Simulation summary

Crystal & Symmetry & System & Functional & Remark & Result \\
\hline
short-circuited Ru(0001)/Hf$_{0.5}$Zr$_{0.5}$O$_{2}$(111)/Ru(0001) capacitor with a polar Pca2_1 film & - & 6 cation planes, ordered alloy, hcp Ru strained to fit the film, single-domain abrupt model, P vs cubic fluorite, top-interface electrode layer of W instead of Ru, P↑ toward the top & HSE06 band edges on the r²SCAN+rVV10 line-up & this method missed its lab check; the film became distorted at an interface & electron barrier height for polarization directed away from the interface 2.17 eV; Φ$_{n}$ (P pointing toward the interface) 1.67 eV; Schottky barrier for holes Φ$_{Bp}$ (P away from the contact) 3.57 eV; p-type Schottky barrier with polarisation pointing towards the interface 4.08 eV \\
cubic In$_{2}$O$_{3}$ & - & nearest-neighbor Zn$_\text{In}$–Ga$_\text{In}$ pair, charge 0, spin 1/2, on the In site with 6 O at a mean 2.18 Å and the In site with 6 O at a mean 2.19 Å, about C1 symmetry, nucleus: O with 1 Ga at 1.97 Å and 2 In at 2.20 to 2.23 Å, 2.74 Å from the atom with the most spin & r²SCAN on HSE06 geometries & a lower, rearranged state exists; in a test radical the isotropic part was over 25% off the all-electron value & ¹⁷O isotropic hyperfine coupling constant -9.52 MHz; axial component of the ¹⁷O hyperfine tensor, (A∥ − A$_{iso}$)/2 -11.5 MHz \\
low-density a-InGaZnO$_{4}$ model with ρ = 5.53 g·cm⁻³ & - & O vacancy with one H 2.6 Å away (charge 0; as H on metal; the missing O was bonded to 4 In; the metals nearest to the vacant site are In at 2.1 Å, In at 2.2 Å, In at 2.6 Å, In at 2.7 Å and Ga at 3.6 Å) & HSE06 on r²SCAN geometries & not checked against measurements; a learned potential made the glass; this form is never the stable one in HSE06 & second-moment width √M$_{2}$ of the full In, Ga and H ESR hyperfine envelope 302.3 mT; overall ESR hyperfine broadening from In, Ga and H nuclei (standard deviation σ, single dominant nucleus excluded) 66.7 mT; participation ratio P of the spin distribution (~170-atom cell, whole cell = 1) 0.038 \\
decomposition of adsorbed RhH(CO)$_{4}$ to adsorbed RhH(CO)$_{3}$ and adsorbed CO on Rh(111) with 9.9 preadsorbed H atoms per nm² & - & cell cross-section 1.01 nm^2 & rev-vdW-DF2 & this method missed its lab check on clean surfaces' barriers; an adsorbed state may be short-lived; it may split as it lands & forward barrier E$_{a}$,fwd, referenced to the adsorbed reactant 0.00 eV \\
As vacancy in the interfacial region of pseudomorphic Al$_{0.25}$Ga$_{0.75}$As on GaAs(001) & - & 0.7 Å into the GaAs from interface 1, site bonded to 4 Ga & DFT-HSE06 & one site in one model; this method missed its lab check & 69Ga isotropic hyperfine interaction at the main spin-bearing atom, charge state +2 227.1 MHz \\
Ga-Zn-O in the amorphous phase (Ga:Zn at. ratio 1:2) & - & Zn atom (bonded to 4 O; 3.68 Å from the defect) at an O vacancy holding one H (charge -1; as H on metal; the missing O was bonded to 3 Ga; nearest metals Ga at 1.5 Å, Ga at 1.9 Å, Ga at 2.0 Å, Zn at 2.5 Å and Zn at 3.4 Å) & HSE06 on r²SCAN geometries & such values missed their lab check; a learned potential made the glass; it may ionize in a larger cell; metals trap two of the electrons, and in HSE06 such forms are almost never as stable as charge +1 & QCC C_Q for Zn-67 -31.1 MHz \\
β-Ga$_{2}$O$_{3}$ & C2/m, monoclinic & Be$_\text{Ga}$ center, charge 0, spin 1/2, on the Ga site with 4 O at a mean 1.84 Å, about Cs symmetry, nucleus: O with 1 Be at 1.60 Å and 2 Ga at 1.83 to 1.94 Å, 2.69 Å from the atom with the most spin, mean of 2 alike & DD-PBE0 on HSE06 geometries & - & ¹⁷O isotropic hyperfine coupling constant -2.98 MHz; axial component of the ¹⁷O hyperfine tensor, (A∥ − A$_{iso}$)/2 -3.76 MHz; ¹⁷O quadrupolar coupling constant C$_{Q}$ 5.61 MHz; net spin within the atom's Voronoi cell 0.019 electrons \\
free-standing (101) slab of polar orthorhombic (Pca21) HfO$_{2}$ with 8 cation layers & - & polar c axis, 1×2 supercell, 3 F⁻ adsorbed on the positive surface and as many O replaced by F on the negative surface per 73 Å² cell & r²SCAN on r²SCAN+rVV10 geometries & not checked against measurements; includes the effect of the field from its faces' net charge; the bare film is only metastable & formation energy per surface charge pair from the bare film and HF, with H$_{2}$O as byproduct (negative values are favorable) -3.611 eV \\
Si0.5Ge0.5(100), with OH on each dimer's Si and H on its Ge, on alternate sides of the row & - & N atom (in C11H24N3Zr; bonded to H, 2 C and Zr) of reacted ZrCp(NMe2)3 (turned into C11H24N3Zr (with H from the slab, on O)), coverage 0.82 per nm² & PBEsol ΔSCF on r²SCAN+rVV10 geometries & its lab check passed, but had no case like this; one random arrangement of the alloy; other products may be lower & binding energy E$_{b}$ of the nitrogen 1s level with respect to the vacuum level of the surface without adsorbates (calibrated to one measured line) 404.47 eV \\
elementary step AlHCl* + * → AlCl* + H* on Ni$_{2}$Al$_{3}$(10-11) with Al termination & - & - & harmonic transition-state theory on optB88-vdW//rev-vdW-DF2 & the same calculation in rev-vdW-DF2 missed its lab check on barriers & log₁₀ of the forward rate constant k$_{f}$ (s⁻¹) at 200 °C 9.7; log₁₀ of the forward rate constant k$_{f}$ (s⁻¹) at 300 °C 10.3; log₁₀ of the forward rate constant k$_{f}$ (s⁻¹) at 400 °C 10.7; log10 of the reverse rate coefficient in s⁻¹ per surface site at 300 °C, for unit coverages of the reacting species 8.1 \\
amorphous mixed oxide of indium, gallium and zinc in the atomic proportions 4:1:1 & - & O atom (bonded to 2 In and 1 Zn; 2.88 Å from the defect) at an O vacancy holding two H (charge 0; as two H on metals; the missing O was bonded to 4 In; nearest metals In at 2.1 Å, In at 2.2 Å, In at 2.3 Å, In at 2.4 Å and Ga at 3.2 Å) & DFT-r2SCAN & not checked against measurements; a learned potential made the glass; with the core hole its sign may differ & initial-state O 1s core-level shift (CLS) from the mean O binding energy in the defect-free film -0.23 eV; initial-state ΔBE(O 1s) vs. the same atom without the defect 0.09 eV \\
fifth transition state in the aqueous cleavage of the Si-N bond of Si(NH2)F2-NHSiH3 (a cluster model of silicon nitride) by H2PO4⁻ & - & 3 further explicit waters, etchant at 1 mol/L, associative path; at this point: Si-N breaks & B3LYP-D4/C-PCM & - & interatomic distance r(Si-N) for the bond to the departing group 3.152 Å; absolute value of the imaginary frequency 47 cm-1 \\
clean Mo(110) surface & - & band of the in-plane vibration of H bonded to three Mo (mixed with the up-and-down vibration of H bonded to three Mo; the 2nd highest in wavenumber of 3 such; one mode per cell) at the reacting site after the step SiH3* → SiH2* + H* (earlier: SiH4 dissociates at its bond to H), supercell cross-section 1.1 nm² & rev-vdW-DF2 & not checked against measurements; the product may have lower forms & IR intensity per cell with the field normal to the surface 0.0 km/mol \\
ordered AlSb$_{0.125}$As$_{0.875}$ & F-43m, cubic & Sn$_\text{As}$ center, ordered alloy, 24g, Al×4 at 2.47 Å on average & DFT-r2SCAN & the spin is unsure & unpaired-spin count for q = 0 1; unpaired-spin count for q = -1 0.0; local magnetic moment on the Sn atom in charge state 0, within its PAW sphere 0.20 μ_B \\
hydroxylated monoclinic ZrO2(-111), with 4.5 bridging OH per nm² & - & surface Zr atom (bonded to 6 O, and to O of the adsorbate; 1.6 Å below the adsorbate-free surface's top heavy atom) beside intact adsorbed CO2, coverage 0.75 per nm² & PBEsol ΔSCF on r²SCAN+rVV10 geometries & its lab check passed, but had no case like this; a bond of the surface opens; less sure for a transition metal in a compound & zirconium 3d5/2 core-electron binding energy shift (ΔCEBE) from the same level in the substrate 0.07 eV \\
substitutional Ga at a site 2.3 Å below the Ru(10-11) surface & - & - & r²SCAN+rVV10 on rescaled rev-vdW-DF2 geometries & the same calculation in rev-vdW-DF2 missed its lab check on pure metals & reaction energy of Ga-for-Ru substitution by GaH$_{3}$ gas, with 3/2 H$_{2}$(g) and solid Ru as by-products -1.51 eV; ΔE$_{seg}$ (this site minus the equivalent site at 4.4 Å depth) 0.17 eV \\